| formula | system | functional | remark | result |
|---|---|---|---|---|
| Si(110) with a monolayer of H (one on each outermost Si atom) | etch step (*Si)(*SiH)2SiH + HF(g) + H2O(g) → (*Si)(*SiH)2SiF + H2(g) + H2O(g) (HF replacing H, with H2O as the proton's relay), 1.25 nm² slab model | r2SCAN+rVV10 | - | zero-point correction to the activation barrier (from the adsorbed state) -0.04 eV; zero-point correction to the transition-state energy (relative to the separated reactants) 0.10 eV; zero-point correction to the co-adsorption energy of both molecules before reaction 0.14 eV; zero-point correction to the reaction energy (from the separated reactants to the separated products) -0.12 eV |
| α-cristobalite SiO2(101) with 4.9 single silanols per nm² | reaction O-WCl4* + H2O → O-WCl3(OH)* + HCl (co-reactant's ligand exchange; following O-H* + WCl5 → O-WCl4* + HCl; the grafted W is bonded to one O and one OH of the surface), 1.63 nm² cell | r2SCAN+rVV10 | the saddle may be that of another motion | zero-point correction to the activation barrier (from the adsorbed state) -0.13 eV; zero-point correction to the transition-state energy (relative to the separated reactants) -0.02 eV |